Calculated properties

Compound; System; Functional; Minimum principal value of the onsite force-constant tensor Φ_ii of the iron atom [eV/Å²]; Middle eigenvalue of the on-site force-constant matrix of Fe [eV/Å²]; Fe self-force constant along the stiffest principal axis [eV/Å²]
monoclinic gallium oxide; Fe_Ga center, Ga octahedral site, q=+1, 2 unpaired spins; hybrid DFT (HSE06); 26.9; 30.1; 32.1